Calculations on the reaction PH3(g) → PH2* + H* (dissociative adsorption; PH2 goes to the Si atom and H to the Ge atom) at neighbouring atoms of two dimers in one row (bare Si and bare Ge) on unpassivated, adsorbate-free Si(001) surface, 2×1 (slab model with a 2.36 nm² lateral cell) with transition-state theory on HSE06-D3(BJ)//r²SCAN+rVV10 (remark: r2SCAN+rVV10 missed its lab check on barriers; a state with two lone dangling bonds may have a lower, spin-polarized form) yield a log10 of the rate constant of crossing the barrier in s⁻¹ (from the adsorbed state, 400 °C) of 7.9, a log10 of the rate constant of crossing the barrier in s⁻¹ (from the adsorbed state, 600 °C) of 8.9, a log10 of the rate constant of crossing the barrier in s⁻¹ (from the adsorbed state, 800 °C) of 9.6 and a log10 of the rate constant of crossing the barrier in s⁻¹ (from the adsorbed state, 1000 °C) of 10.1. Calculations on the etch step (*Si)2(*SiH)SiF + HF(g) + H2O(g) → (*Si)2SiF2 + *SiH2 + H2O(g) (HF breaking the Si-Si dimer bond, with H2O as the proton's relay) on (2×1)-reconstructed Si(100) carrying one H on every dimer atom (periodic surface cell, 1.18 nm² in area) with transition-state theory on RPBE//r²SCAN+rVV10 (remark: r2SCAN+rVV10 missed its lab check on barriers) yield a log10 of the rate constant of crossing the barrier in s⁻¹ (from the adsorbed state, 25 °C) of -12.2 and a log10 of the rate constant of crossing the barrier in s⁻¹ (from the adsorbed state, 250 °C) of -2.2. With transition-state theory on HSE06-D3(BJ)//r²SCAN+rVV10, we obtain for the etch step (*O)2SiF2 + HF(g) + HF(g) → (*O)SiF3 + *OH + HF(g) (HF breaking the Si-O back bond, with a second HF as the proton's relay; once the site has reacted with 1 HF) on amorphous SiO2 with an OH coverage of 4.1 nm⁻² (site with one Si atom initially bonded to two F (1.57, 1.58 Å) and two O (1.59, 1.61 Å), 1.45 nm² surface cell) (remark: r2SCAN+rVV10 missed its lab check on barriers; one patch of a glass that a learned potential made; one site of one small amorphous model; the surface is metastable, as it has a lower form) a log10 of the rate constant of crossing the barrier in s⁻¹ (from the adsorbed state, 25 °C) of -9.9, a log10 of the rate constant of crossing the barrier in s⁻¹ (from the adsorbed state, 250 °C) of -0.9 and a log10 of the rate constant of crossing the barrier in s⁻¹ (from the adsorbed state, 600 °C) of 3.8.